Simulation summary

[r2SCAN-D4/SMD//B3LYP-D4] H3PO4 attack on a Cd(OH)(H2O)2-SeH cluster representing CdSe with Cd–Se bond rupture in aqueous medium, 3 further explicit waters, etchant at 1 mol/L, an alternative to the lowest path found, a path on which the metal first binds the new group (remark: this method missed its lab check; the metal has fewer neighbors than in many solids, so may react far more easily than its film; the metal may hold too few waters; ωB97M-V's barriers on metals are below measured ones): Gibbs energy barrier at 25 °C (largest rise from the reactants or any minimum reached first) = 51.2 kJ/mol
[ωB97M-V/C-PCM//B3LYP-D4] H3PO4-mediated Si–N bond cleavage in the Si(NHSiH3)(NH2)2-NH2 cluster model of SiN_x in water, 3 further explicit waters, etchant at 1 mol/L, associative path (remark: this method missed its lab check; ωB97M-V's Si-N barriers are far below those from measured etch rates): Gibbs energy barrier at 25 °C (largest rise from the reactants or any minimum reached first, even off the path) = 46.5 kJ/mol
[DLPNO-CCSD(T)/CBS//B3LYP-D4 plus ωB97M-V/SMD solvation] Si–Si bond oxidation in Si(SiH3)(OH)2-SiH3 (Si cluster model) by aqueous ClO⁻, 3 further explicit waters, etchant at 1 mol/L, an alternative to the lowest path found, multistep oxidation (remark: this method missed its lab check; only the oxidant's O transfer was searched, and its Cl transfer may be much faster): Gibbs energy barrier at 25 °C (largest rise from the reactants or any minimum reached first) = 40.7 kJ/mol
[LC-ωPBE-D3(BJ)/SMD//B3LYP-D4] wet-etch step in which aqueous HF2⁻ and NH4⁺ together break the Ge-Si bond of the SiGe model GeH(OH)2-SiH3, 3 further explicit waters, etchant at 1 mol/L, its parts already together, an alternative to the lowest path found, associative path (remark: this method missed its lab check; rough, as a constrained structure stands in for a saddle; ωB97M-V's barriers for Ge and SiGe are far above those from measured etch rates): Gibbs energy barrier at 25 °C (largest rise from the reactants or any minimum reached first) = 169.8 kJ/mol